Computed values

tetragonal Co2 Rh1 Ta1 [P4/mmm] | r2SCAN meta-GGA | Curie temperature: 390 K